With PBEsol ΔSCF on r2SCAN+rVV10 geometries, we obtain for a surface Ge atom (bonded to 3 Ge, and to W of the adsorbate; 0.2 Å below the adsorbate-free surface's top heavy atom) beside reacted W(CO)6 (split into C5O5W (on Ge) and CO (on Ge)) on bare Ge(100), with buckled dimers (p(2×2)) (coverage 0.78 per nm²) (remark: its lab check passed, but had no case like this; a 3p hole stands in for the 3d one; other products may be lower) a Ge 3d5/2 BE (vs. E_vac of the adsorbate-free surface, one-point calibration to experiment) of 33.81 eV and a germanium 3d5/2 core-electron binding energy shift (ΔCEBE) from the same level in the substrate of -0.01 eV.